DFT results

Crystal; Space group; System; Method; Remark; Result
Hf₂TiSe₆; P3̄m1; -; vdW-DF-cx; -; atomic volume 23 Å³/atom
CrFe₅Ir₂N₂; I4/mmm; -; LDA; doubtful; magnetic moment per atom 1.1 μ_B/atom
La4N2Se3; C2/c; -; GGA-PBEsol; without LO-TO splitting; maximum zone-center phonon frequency (no LO-TO splitting) 519 1/cm
TiRh2In; Fm-3m; -; SG4; -; "average DOS within approximately ±0.2 eV of the Fermi level 0.924 states/eV per atom; average band velocity magnitude at EF 2.479 10⁵ m/s"
TaAu₃; Pmmn; -; r²SCAN; -; average DOS within approximately ±0.2 eV of the Fermi level 0.306 states/eV per atom
GaAl2N3; P-3m1; -1% uniaxial strain along [11-20]; r²SCAN; -; strain averaged over the two transverse directions 0.183 %
CdZn₄SeTe₄; R3m; -; GGA-PBEsol; -; "single-crystal elastic constant C13 30.76 GPa; single-crystal elastic constant C33 93.41 GPa; single-crystal elastic constant C44 18.70 GPa; ν_VRH 0.310; polycrystalline P-wave velocity 3.698 km/s; isotropic aggregate VS 1.940 km/s"
SnMo₃Se₈; R3̄; -; GGA-PBEsol; -; atomic volume 21 Å³/atom
C; Fd-3m; +2.25% shear strain between [001] and [110]; GGA-PBEsol; -; "strain energy Es 5.085 meV/atom; shear stress component 12.89 GPa"
AgSb₃O₆; P2/m; -; r²SCAN; -; ΔHf -1.0 eV per atom
Mg6Te5S; Pm; -; EV93; -; average electron effective mass 0.28 m0
Mg4IrPdGe2; P-6m2; -; MACE-MPA-0 (machine-learned potential); without LO-TO splitting; maximum zone-center phonon frequency (no LO-TO splitting) 314 1/cm
Cr₂Ta₂C₃; C2/m; -; r²SCAN; -; lowest Γ-point phonon frequency excluding acoustic modes (imaginary reported as negative) 129.0 1/cm
potassium hexafluorotantalate(V); Fm3̄m; -; LDA; -; ΔHf -3.4 eV per atom
Y₂In₂Se₃S₃; Cm; -; LDA; -; theoretical E_gap 0.6 eV
Na; Im-3m; -0.75% biaxial strain in the (111) plane; HSE; doubtful: differences from other cells or methods may come from unequal k-meshes, smearings or other settings; average in-plane normal stress (+ tensile, − compressive) -0.150 GPa